{"compound": "YCu4", "space_group": "I4/mmm", "method": "r²SCAN", "reflectivity at 450 nm [%]": 43, "reflectivity at 550 nm [%]": 53, "reflectivity at 633 nm [%]": 68, "reflectivity at 650 nm [%]": 71}
{"compound": "Nb2V3B6", "space_group": "Cmmm", "method": "r²SCAN", "reflectivity at 450 nm [%]": 49, "reflectivity at 550 nm [%]": 51, "reflectivity at 633 nm [%]": 53, "reflectivity at 650 nm [%]": 53}
{"compound": "RhIrO4", "space_group": "I4_1md", "method": "r²SCAN", "reflectivity at 450 nm [%]": 26, "reflectivity at 550 nm [%]": 22, "reflectivity at 633 nm [%]": 23, "reflectivity at 650 nm [%]": 24}
{"compound": "SrIrAl2", "space_group": "R3m", "method": "r²SCAN", "reflectivity at 450 nm [%]": 46, "reflectivity at 550 nm [%]": 56, "reflectivity at 633 nm [%]": 60, "reflectivity at 650 nm [%]": 60}
{"compound": "KAgPb2", "space_group": "Cmcm", "method": "r²SCAN", "reflectivity at 450 nm [%]": 58, "reflectivity at 550 nm [%]": 52, "reflectivity at 633 nm [%]": 51, "reflectivity at 650 nm [%]": 52}
{"compound": "Ta6Mo5Sn", "space_group": "Immm", "method": "r²SCAN", "reflectivity at 450 nm [%]": 53, "reflectivity at 550 nm [%]": 55, "reflectivity at 633 nm [%]": 59, "reflectivity at 650 nm [%]": 59}
{"compound": "LaCu2AsN", "space_group": "Cmcm", "method": "r²SCAN", "reflectivity at 450 nm [%]": 35, "reflectivity at 550 nm [%]": 40, "reflectivity at 633 nm [%]": 34, "reflectivity at 650 nm [%]": 32}
{"compound": "Zn17Ga2", "space_group": "R-3m", "method": "r²SCAN", "reflectivity at 450 nm [%]": 85, "reflectivity at 550 nm [%]": 84, "reflectivity at 633 nm [%]": 82, "reflectivity at 650 nm [%]": 83}
{"compound": "ScPd9Te2", "space_group": "P4/mmm", "method": "r²SCAN", "reflectivity at 450 nm [%]": 56, "reflectivity at 550 nm [%]": 57, "reflectivity at 633 nm [%]": 58, "reflectivity at 650 nm [%]": 58}
{"compound": "LaNiSb2", "space_group": "P4/nmm", "method": "r²SCAN", "reflectivity at 450 nm [%]": 40, "reflectivity at 550 nm [%]": 49, "reflectivity at 633 nm [%]": 43, "reflectivity at 650 nm [%]": 43}
{"compound": "Ba2InGe2", "space_group": "P4/mbm", "method": "r²SCAN", "reflectivity at 450 nm [%]": 46, "reflectivity at 550 nm [%]": 49, "reflectivity at 633 nm [%]": 53, "reflectivity at 650 nm [%]": 53}
{"compound": "Rh2AlSi", "space_group": "Cmcm", "method": "r²SCAN", "reflectivity at 450 nm [%]": 41, "reflectivity at 550 nm [%]": 39, "reflectivity at 633 nm [%]": 37, "reflectivity at 650 nm [%]": 38}